compound & symmetry & system & functional & remark & result \\
\hline
MnFe$_{6}$Ge & P-6m2 & $\mathrm{Zn_{Fe}}$ (site 2 of 2), site fraction 1/18 & MS-B86bl & - & density of electronic states g(E) within roughly 0.4 eV on either side of the Fermi level 1.129 states/eV per atom; near-E$_{F}$ spin polarization -5.29 %; total spin moment m$_{s}$ of the cell 42.33 μB; highest spin moment of any atom 2.341 μB \\
SrZn2 & P63/mmc & - & r2SCAN & - & density of electronic states g(E) within roughly 0.4 eV on either side of the Fermi level 0.477 states/eV per atom \\
La$_{2}$FePdO$_{6}$ & R-3 & $\mathrm{Pt_{Pd}}$, site fraction 1/4 & HSE06 & not the ground state & density of electronic states g(E) within roughly 0.4 eV on either side of the Fermi level 0.065 states/eV per atom; near-E$_{F}$ spin polarization -100 %; total spin moment m$_{s}$ of the cell 16 μB; highest spin moment of any atom 4.018 μB \\
TiAu$_{2}$ & I4/mmm & $\mathrm{Ni_{Au}}$, site fraction 1/18 & PBEsol & - & density of electronic states g(E) within roughly 0.4 eV on either side of the Fermi level 0.685 states/eV per atom; near-E$_{F}$ spin polarization 10.60 %; total spin moment m$_{s}$ of the cell 1.369 μB; highest spin moment of any atom 0.134 μB \\
ordered Ta$_{0.5}$Nb$_{0.5}$ & Fd-3m & - & PBEsol & - & density of electronic states g(E) within roughly 0.4 eV on either side of the Fermi level 1.379 states/eV per atom \\
CsTe$_{2}$O$_{6}$ & Fd-3m & $\mathrm{Va_{Te}}^{×}$, 36 atoms/cell & r2SCAN & - & density of electronic states g(E) within roughly 0.4 eV on either side of the Fermi level 0.529 states/eV per atom \\
Nb$_{2}$VNi & Ama2 & - & optB88-vdW & - & density of electronic states g(E) within roughly 0.4 eV on either side of the Fermi level 1.265 states/eV per atom \\
Ba$_{2}$Ru$_{7}$O$_{18}$ & P-1 & $\mathrm{P_{O}}$ (site 8 of 9), site fraction 1/18 & r2SCAN+D3(BJ)-ATM & doubtful & density of electronic states g(E) within roughly 0.4 eV on either side of the Fermi level 0.360 states/eV per atom; near-E$_{F}$ spin polarization -10.09 %; total spin moment m$_{s}$ of the cell 1.092 μB; highest spin moment of any atom 1.224 μB \\